We ran DFT (r2SCAN) on Mo3CrB4 (Imm2, no. 44) and found that its elastic modulus c44 is 221 GPa, its elastic modulus c55 is 221 GPa and its elastic modulus c66 is 253 GPa.
When NaLi2Co(CO3)(PO4) (P21, no. 4) is calculated with r2SCAN+U, the shortest C–O bond length is 1.28 angstrom, the shortest P–O bond length is 1.53 angstrom, the shortest Li–O bond length is 1.91 angstrom, the shortest Co–O bond length is 2.03 angstrom and the shortest Na–O bond length is 2.30 angstrom.
We ran DFT (r2SCAN) on B2 HoCd and found that its Ho 5d electron count per atom (filled states) is 2.5, its Ho 5d-band center vs. EF (occupied states) is -1.72 eV, its Cd 4d electron count per atom (filled states) is 9.9 and its Cd 4d-band center vs. EF (occupied states) is -8.98 eV.
We ran r2SCAN+rVV10 on Sr3Ga2P4 (Pnnm, no. 58) and found that its elastic modulus c44 is 54.8 GPa, its elastic modulus c55 is 38.2 GPa and its elastic modulus c66 is 31.3 GPa.
When SrTa2O6 (P-31m) is calculated with DFT (r2SCAN), the shear modulus G is 47.0 GPa, the Young's modulus is 123 GPa, the Poisson's ratio is 0.31, the crystallographic density Dx is 6.98 g/cm³, the incompressibility K is 88.9 GPa and the universal elastic anisotropy index is 1.5.
When Y2CuS4 (P21/c) is calculated with DFT (r2SCAN), the Y 4d electron count per atom (filled states) is 1.8, the Cu 3d electron count per atom (filled states) is 9.7, the normalized first moment of the occupied Cu 3d projected density of states about the VBM is -1.82 eV, the S 3p electron count per atom (filled states) is 4.7 and the normalized first moment of the occupied S 3p projected density of states about the VBM is -3.08 eV.
We ran DFT (r2SCAN) on Ca2LaSbN (P4/mmm, no. 123) and found that its elastic modulus c11 is 119 GPa, its elastic modulus c12 is 42.1 GPa, its elastic modulus c13 is 36.2 GPa, its elastic modulus c33 is 146 GPa, its elastic modulus c44 is 40.5 GPa and its elastic modulus c66 is 59.3 GPa.
We ran DFT (r2SCAN) on BaMg2Ga (P4/nmm, no. 129) and found that its Im ε_inter at ħω = 0.5 eV is 21, its Im ε_inter at ħω = 0.75 eV is 29, its Im ε_inter at ħω = 1 eV is 48, its Im ε_inter at ħω = 1.25 eV is 29, its Im ε_inter at ħω = 1.5 eV is 31 and its Im ε_inter at ħω = 2 eV is 20.